Simulation summary

Crystal  Space group  System  Functional  Result
ordered Mg₀.₇₅Cd₀.₂₅S  P-43m, #215  -2.25% uniaxial strain along [001]  PET-OMAD-S (machine-learned potential)  average lattice thermal conductivity at 300 K 8.431 W m⁻¹ K⁻¹; lattice thermal conductivity perpendicular to the c axis at 300 K 8.439 W m⁻¹ K⁻¹; c-axis lattice thermal conductivity at 300 K 8.414 W m⁻¹ K⁻¹; Tr(κ_L)/3 at 300 K with zero isotopic mass variance 8.655 W m⁻¹ K⁻¹
ordered Mg₀.₅Zn₀.₅O  R3m, #160  -3% uniaxial strain along [11-20]  r2SCAN  average lattice thermal conductivity at 300 K 43.71 W m⁻¹ K⁻¹; lattice thermal conductivity perpendicular to the c axis at 300 K 49.47 W m⁻¹ K⁻¹; c-axis lattice thermal conductivity at 300 K 32.20 W m⁻¹ K⁻¹; Tr(κ_L)/3 at 300 K with zero isotopic mass variance 47.71 W m⁻¹ K⁻¹
trimagnesium dinitride (Mg₃N₂)  R-3c, #167  -  PET-MAD-S 1.6+D3(BJ) (machine-learned potential)  average lattice thermal conductivity at 300 K 16.32 W m⁻¹ K⁻¹; lattice thermal conductivity perpendicular to the c axis at 300 K 15.60 W m⁻¹ K⁻¹; c-axis lattice thermal conductivity at 300 K 17.77 W m⁻¹ K⁻¹; Tr(κ_L)/3 at 300 K with zero isotopic mass variance 17.01 W m⁻¹ K⁻¹
CaAl₂C₂  P-3m1, #164  -  PET-MAD-S 1.6 (machine-learned potential)  average lattice thermal conductivity at 300 K 29.03 W m⁻¹ K⁻¹; lattice thermal conductivity perpendicular to the c axis at 300 K 33.52 W m⁻¹ K⁻¹; c-axis lattice thermal conductivity at 300 K 20.03 W m⁻¹ K⁻¹; Tr(κ_L)/3 at 300 K with zero isotopic mass variance 29.90 W m⁻¹ K⁻¹
In2AlN3  P-3m1  -  PET-OMat-S (machine-learned potential)  average lattice thermal conductivity at 300 K 4.859 W m⁻¹ K⁻¹; lattice thermal conductivity perpendicular to the c axis at 300 K 4.651 W m⁻¹ K⁻¹; c-axis lattice thermal conductivity at 300 K 5.275 W m⁻¹ K⁻¹; Tr(κ_L)/3 at 300 K with zero isotopic mass variance 4.861 W m⁻¹ K⁻¹
zinc-blende Si₀.₅Ge₀.₅  -  -  PBEsol  average lattice thermal conductivity at 300 K 113.1 W m⁻¹ K⁻¹; Tr(κ_L)/3 at 300 K with zero isotopic mass variance 156.4 W m⁻¹ K⁻¹
magnesium carbodiimide (MgCN₂)  Pnma, #62  at 1.5 GPa  PET-OMat-S (machine-learned potential)  average lattice thermal conductivity at 300 K 11.19 W m⁻¹ K⁻¹; Tr(κ_L)/3 at 300 K with zero isotopic mass variance 11.49 W m⁻¹ K⁻¹
molybdenum dinitride (MoN₂)  P-6m2, #187  at 10 GPa  PET-MAD-S 1.6 (machine-learned potential)  average lattice thermal conductivity at 300 K 231.8 W m⁻¹ K⁻¹; lattice thermal conductivity perpendicular to the c axis at 300 K 227.3 W m⁻¹ K⁻¹; c-axis lattice thermal conductivity at 300 K 240.9 W m⁻¹ K⁻¹; Tr(κ_L)/3 at 300 K with zero isotopic mass variance 329.4 W m⁻¹ K⁻¹